Calculated properties

r2SCAN predicts that an O atom (bonded to 3 Ga; 3.21 Å from the defect) at interstitial H (charge -1; as H on metal; nearest metals Zn at 1.6 Å, Ga at 1.7 Å, Ga at 3.2 Å, Ga at 3.5 Å and Zn at 3.6 Å) in a-In–Ga–Zn–O with cation ratio In:Ga:Zn = 2:3:1 (remark: not checked against measurements; a learned potential made the glass; usually not the lowest form at this charge; without the cell's charged background, about 0.2 eV higher per unit of positive charge; with the core hole its sign may differ) has an O 1s XPS binding energy shift (initial-state approximation) referenced to the mean of all O sites in the defect-free film of -0.11 eV and a ΔE_B(O 1s, initial state) with respect to the same site in the defect-free cell of -0.35 eV.

r2SCAN gives an O atom (bonded to 3 In and 1 Ga; to 2 In and 1 Ga without the defect; 3.63 Å from the defect) at interstitial H (charge -1; as H on metal; nearest metals In at 1.8 Å, In at 2.2 Å, Zn at 2.8 Å, In at 3.2 Å and Ga at 3.4 Å) in amorphous In-Ga-Zn oxide (In:Ga:Zn = 3:2:1) (remark: not checked against measurements; a learned potential made the glass; usually not the lowest form at this charge; without the cell's charged background, about 0.2 eV higher per unit of positive charge; with the core hole its sign may differ) an O 1s XPS binding energy shift (initial-state approximation) referenced to the mean of all O sites in the defect-free film of 0.17 eV and a ΔE_B(O 1s, initial state) with respect to the same site in the defect-free cell of 0.21 eV.

r2SCAN gives an O atom (neighbours Ga at 1.83 Å (which has 4 O), Ga at 1.92 Å (5 O), Ga at 2.05 Å (5 O)) in amorphous Ga-Zn oxide (Ga:Zn = 5:1) (defect-free, quenched sample 6) (remark: not checked against measurements; a learned potential made the glass) an O 1s XPS binding energy shift (initial-state approximation) referenced to the mean of all O sites in the defect-free film of -0.10 eV.

r2SCAN predicts that an O atom (bonded to 2 Ga and 1 Zn; 3.54 Å from the defect) at an O vacancy holding one H (charge +1; as H on metal; the missing O was bonded to 2 Ga and 1 Zn; nearest metals Ga at 1.7 Å, Zn at 3.0 Å, Ga at 3.0 Å, Ga at 3.2 Å and Ga at 3.5 Å) in amorphous Ga-Zn mixed oxide with a molar Ga-to-Zn ratio of 2:1 (remark: not checked against measurements; a learned potential made the glass; includes a lasting rearrangement of the glass; without the cell's charged background, about 0.2 eV higher per unit of positive charge; with the core hole its sign may differ) has an O 1s XPS binding energy shift (initial-state approximation) referenced to the mean of all O sites in the defect-free film of 0.27 eV and a ΔE_B(O 1s, initial state) with respect to the same site in the defect-free cell of 0.10 eV.

r2SCAN predicts that an O atom (bonded to 4 Zn; 2.96 Å from the defect) at interstitial H (charge -1; as a hydroxyl; nearest metals Zn at 2.4 Å, Zn at 2.4 Å, Zn at 2.5 Å, Zn at 2.6 Å and Zn at 2.6 Å) in amorphous In-Zn mixed oxide with a molar In-to-Zn ratio of 1:5 (remark: not checked against measurements; a learned potential made the glass; it may ionize in a larger cell; metals trap two of the electrons, and in HSE06 such forms are almost never as stable as charge +1; includes a lasting rearrangement of the glass; without the cell's charged background, about 0.2 eV higher per unit of positive charge; with the core hole its sign may differ) has an O 1s XPS binding energy shift (initial-state approximation) referenced to the mean of all O sites in the defect-free film of 0.40 eV and a ΔE_B(O 1s, initial state) with respect to the same site in the defect-free cell of 0.16 eV.

r2SCAN predicts that an O atom (bonded to 1 In and 3 Zn; 2.67 Å from the defect) at an O vacancy (charge 0; the missing O was bonded to 2 In and 2 Zn; nearest metals Zn at 1.7 Å, In at 2.1 Å, In at 2.1 Å, Zn at 2.7 Å and Zn at 3.3 Å) in amorphous In-Zn mixed oxide with a molar In-to-Zn ratio of 1:2 (remark: not checked against measurements; a learned potential made the glass; it may ionize in a larger cell; with the core hole its sign may differ) has an O 1s XPS binding energy shift (initial-state approximation) referenced to the mean of all O sites in the defect-free film of 0.46 eV and a ΔE_B(O 1s, initial state) with respect to the same site in the defect-free cell of 0.06 eV.

r2SCAN gives an O atom (bonded to 2 In and 1 Ga; 1.58 Å from the defect) at interstitial H (charge -1; as a hydroxyl; nearest metals Ga at 2.5 Å, Ga at 2.5 Å, In at 2.6 Å, In at 2.7 Å and In at 2.8 Å) in a-In–Ga–Zn–O with cation ratio In:Ga:Zn = 4:1:1 (remark: not checked against measurements; a learned potential made the glass; the structure isn't a minimum in HSE06; metals trap two of the electrons, and in HSE06 such forms are almost never as stable as charge +1; without the cell's charged background, about 0.2 eV higher per unit of positive charge; with the core hole its sign may differ) an O 1s XPS binding energy shift (initial-state approximation) referenced to the mean of all O sites in the defect-free film of 0.18 eV and a ΔE_B(O 1s, initial state) with respect to the same site in the defect-free cell of 0.27 eV.

r2SCAN gives an O atom (bonded to 1 Ga and 2 Zn; 3.42 Å from the defect) at interstitial H (charge -1; as H on metal; nearest metals Zn at 1.6 Å, Zn at 1.7 Å, Ga at 3.2 Å, Ga at 3.2 Å and Ga at 3.5 Å) in amorphous Ga-Zn oxide (Ga:Zn = 1:1) (remark: not checked against measurements; a learned potential made the glass; usually not the lowest form at this charge; includes a lasting rearrangement of the glass; without the cell's charged background, about 0.2 eV higher per unit of positive charge; with the core hole its sign may differ) an O 1s XPS binding energy shift (initial-state approximation) referenced to the mean of all O sites in the defect-free film of -0.14 eV and a ΔE_B(O 1s, initial state) with respect to the same site in the defect-free cell of 0.23 eV.